DFT results

Task: estimate the PBE+D3(BJ) result for Sr2CuO2Br2 (#139) (+2.25% [001] uniaxial strain, lateral dimensions fixed).
Answer: D(E) averaged from about 0.2 eV below to about 0.2 eV above EF 0.127 states/eV per atom and strain energy 0.335 meV atom⁻¹

Q: What does DFT (PBEsol) give for Nb2CrSe4 (#12) (uniaxially strained by +2% along [100]) (remark: doubtful)?
A: The D(E) averaged from about 0.2 eV below to about 0.2 eV above EF is 0.858 states/eV per atom, the strain energy is 3.162 meV atom⁻¹ and the stress along the uniaxial loading direction (positive for tension) is 2.883 GPa.

Task: estimate the LDA (VWN) result for Ag2MnN2 (#164).
Answer: D(E) averaged from about 0.2 eV below to about 0.2 eV above EF 0.449 states/eV per atom, electron spin polarization in an energy window around EF 38.00 % and largest atomic spin magnetic moment 2.261 Bohr magnetons

Task: estimate the DFT (PBE) result for PdAg2ZnAl4 (#38) (+1.6% isotropic strain within the (010) plane).
Answer: D(E) averaged from about 0.2 eV below to about 0.2 eV above EF 0.267 states/eV per atom

Task: estimate the DFT (LDA) result for MoVS3Se (#156) (-2.4% isotropic strain within the (0001) plane).
Answer: D(E) averaged from about 0.2 eV below to about 0.2 eV above EF 0.519 states/eV per atom and largest atomic spin magnetic moment 0.000 Bohr magnetons

Task: estimate the DFT (PBEsol) result for HfZr2CN2 (#164).
Answer: D(E) averaged from about 0.2 eV below to about 0.2 eV above EF 0.288 states/eV per atom, direction-averaged Drude plasma frequency 6.749 eV, ħω_p,ab 7.014 eV, ħω_p,c 6.184 eV, direction-averaged resistivity scaling figure of merit (ρ0λ) 9.371 10⁻¹⁶ Ω m² and basal-plane ρλ 8.722 10⁻¹⁶ Ω m²

Task: estimate the DFT (r2SCAN) result for AgZn (#221) (with the lattice vectors of MnZn).
Answer: D(E) averaged from about 0.2 eV below to about 0.2 eV above EF 0.223 states/eV per atom and average Fermi velocity 15.54 10⁵ m/s

Task: estimate the DFT (PBE) result for MnNiP (P-62m) (-1.6% biaxial strain in the (11-20) plane).
Answer: D(E) averaged from about 0.2 eV below to about 0.2 eV above EF 0.622 states/eV per atom, electron spin polarization in an energy window around EF -62.48 % and largest atomic spin magnetic moment 2.534 Bohr magnetons

Q: What does SCAN give for a sheet of HfZrTaSe6 (remark: doubtful)?
A: The D(E) averaged from about 0.2 eV below to about 0.2 eV above EF is 0.417 states/eV per atom.

Task: estimate the DFT (PBEsol) result for Hg2SnSe2Te (#44) (with the lattice vectors of Pb2SnSe2Te).
Answer: D(E) averaged from about 0.2 eV below to about 0.2 eV above EF 0.366 states/eV per atom

Task: estimate the RPBE result for ordered CrW0.5Mo0.5N2 (#8) (+2.4% isotropic strain within the (100) plane).
Answer: D(E) averaged from about 0.2 eV below to about 0.2 eV above EF 0.602 states/eV per atom

Task: estimate the DFT (PBEsol) result for Mo2N (I41/amd).
Answer: D(E) averaged from about 0.2 eV below to about 0.2 eV above EF 0.689 states/eV per atom

Task: estimate the TPSS result for GeScGaSe4 (#119).
Answer: D(E) averaged from about 0.2 eV below to about 0.2 eV above EF 0.257 states/eV per atom

Task: estimate the SCAN result for Cu2PbPAs (#99).
Answer: D(E) averaged from about 0.2 eV below to about 0.2 eV above EF 0.351 states/eV per atom

Q: What does DFT (LDA) give for Ru3Ir2Co (#12) (-1% isotropic strain within the (100) plane)?
A: The D(E) averaged from about 0.2 eV below to about 0.2 eV above EF is 1.012 states/eV per atom and the largest atomic spin magnetic moment is 0.000 Bohr magnetons.

Task: estimate the DFT (PBEsol) result for ThSi (#221).
Answer: D(E) averaged from about 0.2 eV below to about 0.2 eV above EF 1.431 states/eV per atom, average Fermi velocity 3.752 10⁵ m/s and ΔE (vs. Pnma phase) 299.7 meV atom⁻¹

Task: estimate the LDA (VWN) result for HfSe2 (#164) (with the lattice vectors of HfS2).
Answer: D(E) averaged from about 0.2 eV below to about 0.2 eV above EF 0.143 states/eV per atom

Q: What does DFT (PBE) give for Ta4CN3 (#221)?
A: The D(E) averaged from about 0.2 eV below to about 0.2 eV above EF is 0.432 states/eV per atom.

Q: What does DFT (r2SCAN) give for L12 TaIr3?
A: The D(E) averaged from about 0.2 eV below to about 0.2 eV above EF is 0.309 states/eV per atom, the average Fermi velocity is 6.641 10⁵ m/s, the isotropic shear modulus μ (Hill approximation) is 226.1 GPa, the aggregate Young's modulus Y (VRH) is 558.4 GPa, the C11 is 581.0 GPa and the C12 is 236.7 GPa.

Q: What does DFT (r2SCAN) give for NbRh (#51) (uniaxially strained by +1% along [010])?
A: The D(E) averaged from about 0.2 eV below to about 0.2 eV above EF is 0.976 states/eV per atom, the average Fermi velocity is 4.093 10⁵ m/s, the strain energy is 1.516 meV atom⁻¹ and the stress along the uniaxial loading direction (positive for tension) is 2.864 GPa.

Q: What does DFT (LDA) give for Hf2MoN3 (#164)?
A: The D(E) averaged from about 0.2 eV below to about 0.2 eV above EF is 0.445 states/eV per atom.

Q: What does DFT (PBE) give for rutile NbO2 (P42/mnm)?
A: The D(E) averaged from about 0.2 eV below to about 0.2 eV above EF is 0.530 states/eV per atom.

Task: estimate the DFT (PBEsol) result for RuIrCo2 (#12) (uniaxially strained by +0.8% along [010]).
Answer: D(E) averaged from about 0.2 eV below to about 0.2 eV above EF 1.454 states/eV per atom, average Fermi velocity 3.287 10⁵ m/s, electron spin polarization in an energy window around EF -8.38 % and largest atomic spin magnetic moment 1.273 Bohr magnetons

Q: What does WC give for In2GaSb3 (#156) (+1.5% isotropic strain within the (10-10) plane)?
A: The D(E) averaged from about 0.2 eV below to about 0.2 eV above EF is 0.036 states/eV per atom.